First-principles data

Ag$_2$SrTe$_2$ (space group P-3m1, no. 164) by r2SCAN+D3(BJ) => hole conductivity effective mass (directional harmonic mean) 0.263 m₀
Bi$_4$SrBaO$_{12}$ (space group C2/m, no. 12) by r2SCAN (remark: doubtful) => hole conductivity effective mass (directional harmonic mean) 4.218 m₀
GaY$_3$O$_6$ (space group Cmc2$_1$, no. 36) by HLE17 (remark: doubtful) => hole conductivity effective mass (directional harmonic mean) 2.167 m₀
ScBr3 (space group P63/m) by r2SCAN (remark: doubtful) => hole conductivity effective mass (directional harmonic mean) 0.707 m₀